First-principles data

We ran PBE on the (010) surface plane of ScInN2 (scandium indium nitride) in Pmmn, No. 59 (9.0 Å thick film) (remark: doubtful: it includes the strain energy of another functional's geometry) and found that its surface energy is 0.74 J/m2.
When the (110) surface plane of AlCu intermetallic in P4/mmm, No. 123 (6.0 Å thick film) is calculated with PBEsol, the mean NN distance is 2.533 angstrom, the film thickness measured between the outermost atomic centers is 4.157 angstrom and the separation of the closest pair of atoms is 2.397 angstrom.
When the (110) surface plane of CoNiB2 (cobalt nickel boride) in Amm2, No. 38 (5.2 Å thick film) is calculated with PET-OMat-S (machine-learned potential), the surface energy is 1.79 J/m2.
When Cs substituting for K in KSn2Cl5 in Fmmm (1 in 4) is calculated with r2SCAN, the computed widest DOS gap near the Fermi level E_F is 3.247 eV and the computed HOMO-LUMO energy gap ΔE_HL is 3.247 eV.
When Pb2RuSnO6 (lead ruthenium tin oxide) in I4/m, No. 87 is calculated with PBE, the DOS within ~0.4 eV of E_F is 0.369 states/eV per atom, the spin polarization near the Fermi level is -69.87 % and the highest spin moment of any atom is 1.357 Bohr magnetons.
We ran PBE+D3(BJ) on MgCd3O4 (magnesium cadmium oxide) in P-43m, No. 215 and found that its highest Γ-point phonon frequency of the simulation cell is 496.8 cm^-1 and its ΔH_mix relative to CdO (F-43m) and MgO (F-43m) is 4.521 meV/atom.
When a neutral N self-interstitial in titanium(III) nitride (TiN) (supercell of 54 atoms) is calculated with LDA, the DOS within ~0.4 eV of E_F is 0.378 states/eV per atom.
When an O substitutional on N (next to 3 Hf and 3 Nb) in HfNbCrN3 (hafnium niobium chromium nitride) in P3m1, No. 156 (on 1 of 12 sublattice sites) is calculated with PBE (remark: doubtful: the cells may differ in a second way, such as a distortion that only some of them made, so their differences needn't come from the stated change), the DOS within ~0.4 eV of E_F is 0.357 states/eV per atom, the spin polarization near the Fermi level is -8.53 %, the total spin magnetic moment of the cell is 8.833 Bohr magnetons and the highest spin moment of any atom is 2.104 Bohr magnetons.
When WMoSO3 in Amm2 is calculated with PBEsol (remark: doubtful: the cell and its end members may not have kept one structure), the ΔH_mix relative to WMoO4 (Cmmm) and WMoS4 (Cmmm) is 145.9 meV/atom.
When Ga5P3NAs in Cm, No. 8 is calculated with PBE (remark: doubtful: the gap is so narrow that the bands may be inverted), the effective mass of electrons is 0.06 m_0.
We ran r2SCAN on a neutral W vacancy in WVSe4 in P-6m2 (24-atom cell, from the pure elements) (remark: doubtful: it includes the strain energy of another functional's geometry) and found that its E_form is 4.88 eV.
When the (001) surface plane of orthorhombic manganese monophosphide (11.7 Å thick film) is calculated with PBE, the net spin moment is 0.85 μB per atom.
We ran PBEsol on a neutral Mg vacancy in CsCl-type MgAu (supercell of 32 atoms) (remark: doubtful) and found that its DOS within ~0.4 eV of E_F is 0.300 states/eV per atom.
We ran PBEsol on a neutral N vacancy (next to 4 Ga) in Ga3AlN4 (gallium aluminum nitride) in Amm2, No. 38 (supercell of 32 atoms) and found that its average outward movement of the atoms coordinating the defect site is -0.074 angstrom and its greatest distance moved by any host atom is 0.088 angstrom.
We ran LDA on the (10-10) surface of NiAs-type MgTe in P63/mmc (7.2 Å film) and found that its conduction band minimum below the vacuum level is 4.75 eV.
When MgGe3O4 in P21/m is calculated with PBEsol, the orientationally averaged effective hole mass (harmonic average) is 1.144 m_0.